Calculated properties

- AlN, complex formed by substitutional O on the N site and the H interstitial, lowest-energy structure taken separately for each charge: DD-r2SCAN (remark: the pair may not be bound; not checked against measurements) lowest principal value of the force dipole tensor at defect charge q = +2, Fermi level at the top of the valence band (positive when it dilates the crystal) -0.7 eV, median eigenvalue of P_ij for q = +2 and E_F = E_v (positive = lattice expansion) 0.6 eV, P_max(q = +2, E_F = E_VBM), largest eigenvalue of the elastic dipole tensor (positive = expansion) 17.7 eV
- InGaZnO4 (P2/m), Sn on In's site, with its cations ordered, in its lowest form at each charge: DD-r2SCAN (remark: not checked against measurements) lowest principal value of the force dipole tensor at defect charge q = +1, Fermi level at the top of the valence band (positive when it dilates the crystal) -4.1 eV, median eigenvalue of P_ij for q = +1 and E_F = E_v (positive = lattice expansion) -2.4 eV, P_max(q = +1, E_F = E_VBM), largest eigenvalue of the elastic dipole tensor (positive = expansion) 3.8 eV
- rock salt TiC, O interstitial, in the energetically most favorable arrangement on its migration route: RPBE (remark: not checked against measurements) lowest principal elastic dipole moment (positive sign: defect expands the lattice) 6.2 eV, intermediate principal elastic dipole component (sign convention: positive = expansive) 6.2 eV, maximum eigenvalue of the elastic dipole tensor P_ij (positive = expansive) 24.2 eV
- 4H-SiC, substitutional Os on the Si site, lowest-energy structure taken separately for each charge: DD-r2SCAN (remark: not checked against measurements) lowest principal value of the force dipole tensor at defect charge q = -1, Fermi level at the top of the valence band (positive when it dilates the crystal) 7.1 eV, median eigenvalue of P_ij for q = -1 and E_F = E_v (positive = lattice expansion) 7.1 eV, P_max(q = -1, E_F = E_VBM), largest eigenvalue of the elastic dipole tensor (positive = expansion) 16.2 eV
- Si2N2O (Cmc21), substitutional Al on the Si site, lowest-energy structure taken separately for each charge: HSEsol (remark: the supercell may bias an open shell's anisotropy; not checked against measurements) lowest principal value of the force dipole tensor at defect charge q = +1, Fermi level at the top of the valence band (positive when it dilates the crystal) 1.8 eV, median eigenvalue of P_ij for q = +1 and E_F = E_v (positive = lattice expansion) 3.4 eV, P_max(q = +1, E_F = E_VBM), largest eigenvalue of the elastic dipole tensor (positive = expansion) 6.8 eV
- cubic diamond (C), Cu interstitial, in the energetically most favorable arrangement on its migration route: HSE06 (remark: a rival form or path lies close; the same calculation in r2SCAN missed its lab check) minimum principal component of the elastic dipole tensor for q = 0 (positive = expansive) 21.6 eV, middle principal value of the elastic dipole tensor P_ij at q = 0 (positive = expands the crystal) 27.0 eV, elastic dipole tensor, max. principal value (q = 0, > 0 for expansion) 95.5 eV
- hcp Ru (P63/mmc), interstitial B, in the lowest form on its migration path: RPBE (remark: the same calculation in PBEsol missed its lab check) lowest principal elastic dipole moment (positive sign: defect expands the lattice) 15.9 eV, intermediate principal elastic dipole component (sign convention: positive = expansive) 15.9 eV, maximum eigenvalue of the elastic dipole tensor P_ij (positive = expansive) 18.1 eV
- GaN, Mn interstitial, in the energetically most favorable arrangement on its migration route: GGA-PBEsol (remark: a rival form or path lies close; the supercell may bias an open shell's anisotropy; not checked against measurements) lowest principal value of the force dipole tensor at defect charge q = +2, Fermi level at the top of the valence band (positive when it dilates the crystal) 12.6 eV, median eigenvalue of P_ij for q = +2 and E_F = E_v (positive = lattice expansion) 19.6 eV, P_max(q = +2, E_F = E_VBM), largest eigenvalue of the elastic dipole tensor (positive = expansion) 19.6 eV
- monoclinic HfO2 (P21/c), Mg on Hf's site next to interstitial Cu, in its lowest form at each charge: r²SCAN (remark: not checked against measurements) lowest principal value of the force dipole tensor at defect charge q = +1, Fermi level at the top of the valence band (positive when it dilates the crystal) 0.8 eV, median eigenvalue of P_ij for q = +1 and E_F = E_v (positive = lattice expansion) 4.0 eV, P_max(q = +1, E_F = E_VBM), largest eigenvalue of the elastic dipole tensor (positive = expansion) 9.2 eV
- beta-Ga2O3 (C2/m), interstitial O next to interstitial O, in its lowest form at each charge: HSE06 (remark: not checked against measurements) minimum principal component of the elastic dipole tensor for q = 0 (positive = expansive) 8.5 eV, middle principal value of the elastic dipole tensor P_ij at q = 0 (positive = expands the crystal) 13.6 eV, elastic dipole tensor, max. principal value (q = 0, > 0 for expansion) 44.1 eV
- theta-Al2O3 (C2/m), Mg on Al's site, in its lowest form at each charge: DD-r2SCAN (remark: the supercell may bias an open shell's anisotropy; not checked against measurements) minimum principal component of the elastic dipole tensor for q = 0 (positive = expansive) 5.5 eV, middle principal value of the elastic dipole tensor P_ij at q = 0 (positive = expands the crystal) 9.7 eV, elastic dipole tensor, max. principal value (q = 0, > 0 for expansion) 10.1 eV
- HfZrO4 (Pc), Pd interstitial, chemically ordered alloy, most stable configuration on the diffusion path: r²SCAN (remark: a rival form or path lies close; not checked against measurements) minimum principal component of the elastic dipole tensor for q = 0 (positive = expansive) 11.1 eV, middle principal value of the elastic dipole tensor P_ij at q = 0 (positive = expands the crystal) 20.1 eV, elastic dipole tensor, max. principal value (q = 0, > 0 for expansion) 29.3 eV
- HfSiO4 (I41/amd), Sb on Hf's site, in its lowest form at each charge: DD-r2SCAN (remark: not checked against measurements) lowest principal value of the force dipole tensor at defect charge q = +1, Fermi level at the top of the valence band (positive when it dilates the crystal) -8.9 eV, median eigenvalue of P_ij for q = +1 and E_F = E_v (positive = lattice expansion) -8.9 eV, P_max(q = +1, E_F = E_VBM), largest eigenvalue of the elastic dipole tensor (positive = expansion) -5.1 eV
- Rh (Fm-3m), vanadium (V, which isn't a vacancy) on Rh's site next to a vacancy of Rh, in the lowest form on its migration path: GGA-PBEsol (remark: a rival form or path lies close; this method missed its lab check) lowest principal elastic dipole moment (positive sign: defect expands the lattice) -10.7 eV, intermediate principal elastic dipole component (sign convention: positive = expansive) -10.7 eV, maximum eigenvalue of the elastic dipole tensor P_ij (positive = expansive) -10.0 eV
- rhombohedral LaAlO3 (R-3c), vacancy of Al next to a vacancy of O, in its lowest form at each charge: DD-r2SCAN (remark: rough, as the host's stress is far from linear; not checked against measurements) lowest principal value of the force dipole tensor at defect charge q = -3, Fermi level at the top of the valence band (positive when it dilates the crystal) 3.0 eV, median eigenvalue of P_ij for q = -3 and E_F = E_v (positive = lattice expansion) 11.3 eV, P_max(q = -3, E_F = E_VBM), largest eigenvalue of the elastic dipole tensor (positive = expansion) 12.5 eV
- θ-TaN (P-6m2), Zn on Ta's site next to a vacancy of Ta, in the lowest form on its migration path: GGA-PBEsol (remark: a doubtful electronic state; not checked against measurements) lowest principal elastic dipole moment (positive sign: defect expands the lattice) -27.7 eV, intermediate principal elastic dipole component (sign convention: positive = expansive) -3.2 eV, maximum eigenvalue of the elastic dipole tensor P_ij (positive = expansive) -1.0 eV
- monoclinic ZrO2, substitutional Cl on the O site, lowest-energy structure taken separately for each charge: HSE06 (remark: not checked against measurements) lowest principal value of the force dipole tensor at defect charge q = +1, Fermi level at the top of the valence band (positive when it dilates the crystal) -1.9 eV, median eigenvalue of P_ij for q = +1 and E_F = E_v (positive = lattice expansion) 6.0 eV, P_max(q = +1, E_F = E_VBM), largest eigenvalue of the elastic dipole tensor (positive = expansion) 22.5 eV
- Ge, complex formed by a vacancy and the O interstitial, lowest-energy structure taken separately for each charge: r²SCAN minimum principal component of the elastic dipole tensor for q = 0 (positive = expansive) -10.4 eV, middle principal value of the elastic dipole tensor P_ij at q = 0 (positive = expands the crystal) -10.4 eV, elastic dipole tensor, max. principal value (q = 0, > 0 for expansion) 3.9 eV
- A-La2O3, substitutional Co on the La site, lowest-energy structure taken separately for each charge: r²SCAN (remark: the supercell may bias an open shell's anisotropy; not checked against measurements) minimum principal component of the elastic dipole tensor for q = 0 (positive = expansive) -8.7 eV, middle principal value of the elastic dipole tensor P_ij at q = 0 (positive = expands the crystal) -7.8 eV, elastic dipole tensor, max. principal value (q = 0, > 0 for expansion) 0.8 eV
- GaAs, complex formed by substitutional B on the Ga site and a vacant Ga site, in the energetically most favorable arrangement on its migration route: GGA-PBEsol (remark: the same calculation in r2SCAN missed its lab check) lowest principal value of the force dipole tensor at defect charge q = -3, Fermi level at the top of the valence band (positive when it dilates the crystal) -17.8 eV, median eigenvalue of P_ij for q = -3 and E_F = E_v (positive = lattice expansion) -17.3 eV, P_max(q = -3, E_F = E_VBM), largest eigenvalue of the elastic dipole tensor (positive = expansion) -14.7 eV
- θ-CuAl2 (I4/mcm), substitutional Cr on the Al site: GGA-PBEsol (remark: not checked against measurements) lowest principal elastic dipole moment (positive sign: defect expands the lattice) -4.1 eV, intermediate principal elastic dipole component (sign convention: positive = expansive) -2.2 eV, maximum eigenvalue of the elastic dipole tensor P_ij (positive = expansive) -0.4 eV
- alpha-quartz SiO2, complex formed by substitutional C on the Si site and the Cu interstitial, lowest-energy structure taken separately for each charge: r²SCAN (remark: the supercell may bias an open shell's anisotropy; not checked against measurements) minimum principal component of the elastic dipole tensor for q = 0 (positive = expansive) -2.6 eV, middle principal value of the elastic dipole tensor P_ij at q = 0 (positive = expands the crystal) 8.0 eV, elastic dipole tensor, max. principal value (q = 0, > 0 for expansion) 11.8 eV
- bixbyite In2O3 (Ia-3), N on O's site next to N on O's site, in its lowest form at each charge: DD-r2SCAN (remark: the supercell may bias an open shell's anisotropy; not checked against measurements) lowest principal value of the force dipole tensor at defect charge q = +3, Fermi level at the top of the valence band (positive when it dilates the crystal) 11.7 eV, median eigenvalue of P_ij for q = +3 and E_F = E_v (positive = lattice expansion) 16.9 eV, P_max(q = +3, E_F = E_VBM), largest eigenvalue of the elastic dipole tensor (positive = expansion) 18.7 eV
- MnP-type NiSi (Pnma), complex formed by substitutional Ru on the Ni site and a vacant Ni site, in the energetically most favorable arrangement on its migration route: RPBE (remark: a rival form or path lies close; not checked against measurements) lowest principal elastic dipole moment (positive sign: defect expands the lattice) -3.5 eV, intermediate principal elastic dipole component (sign convention: positive = expansive) -0.2 eV, maximum eigenvalue of the elastic dipole tensor P_ij (positive = expansive) 2.8 eV
- cubic BN, H interstitial, in the energetically most favorable arrangement on its migration route: GGA-PBEsol (remark: not checked against measurements) lowest principal value of the force dipole tensor at defect charge q = +1, Fermi level at the top of the valence band (positive when it dilates the crystal) 3.6 eV, median eigenvalue of P_ij for q = +1 and E_F = E_v (positive = lattice expansion) 5.9 eV, P_max(q = +1, E_F = E_VBM), largest eigenvalue of the elastic dipole tensor (positive = expansion) 19.1 eV
- L12 Al3Sc, substitutional Ir on the Sc site: GGA-PBEsol (remark: not checked against measurements) lowest principal elastic dipole moment (positive sign: defect expands the lattice) -3.3 eV, intermediate principal elastic dipole component (sign convention: positive = expansive) -3.3 eV, maximum eigenvalue of the elastic dipole tensor P_ij (positive = expansive) 2.5 eV
- zinc blende SiGe (F-43m), interstitial Si, atomically ordered alloy, global-minimum geometry for each charge state q: r²SCAN (remark: not checked against measurements) minimum principal component of the elastic dipole tensor for q = 0 (positive = expansive) 3.3 eV, middle principal value of the elastic dipole tensor P_ij at q = 0 (positive = expands the crystal) 6.3 eV, elastic dipole tensor, max. principal value (q = 0, > 0 for expansion) 14.4 eV
- Si, complex formed by a B substitutional and a Sn substitutional, lowest-energy structure taken separately for each charge: r²SCAN lowest principal value of the force dipole tensor at defect charge q = -1, Fermi level at the top of the valence band (positive when it dilates the crystal) -4.0 eV, median eigenvalue of P_ij for q = -1 and E_F = E_v (positive = lattice expansion) -4.0 eV, P_max(q = -1, E_F = E_VBM), largest eigenvalue of the elastic dipole tensor (positive = expansion) -2.5 eV
- rutile GeO2 (P42/mnm), substitutional Hf on the Ge site, lowest-energy structure taken separately for each charge: r²SCAN (remark: not checked against measurements) minimum principal component of the elastic dipole tensor for q = 0 (positive = expansive) 10.5 eV, middle principal value of the elastic dipole tensor P_ij at q = 0 (positive = expands the crystal) 17.7 eV, elastic dipole tensor, max. principal value (q = 0, > 0 for expansion) 21.2 eV
- ZnO, complex formed by substitutional F on the O site and a vacant O site, in the energetically most favorable arrangement on its migration route: r²SCAN (remark: a rival form or path lies close; not checked against measurements) lowest principal value of the force dipole tensor at defect charge q = +1, Fermi level at the top of the valence band (positive when it dilates the crystal) -4.9 eV, median eigenvalue of P_ij for q = +1 and E_F = E_v (positive = lattice expansion) -4.1 eV, P_max(q = +1, E_F = E_VBM), largest eigenvalue of the elastic dipole tensor (positive = expansion) -2.1 eV
- tetragonal rutile SnO2, complex formed by substitutional Ga on the Sn site and a vacant O site, lowest-energy structure taken separately for each charge: HSEsol (remark: the supercell may bias an open shell's anisotropy; not checked against measurements) lowest principal value of the force dipole tensor at defect charge q = +2, Fermi level at the top of the valence band (positive when it dilates the crystal) -18.5 eV, median eigenvalue of P_ij for q = +2 and E_F = E_v (positive = lattice expansion) -1.2 eV, P_max(q = +2, E_F = E_VBM), largest eigenvalue of the elastic dipole tensor (positive = expansion) 11.8 eV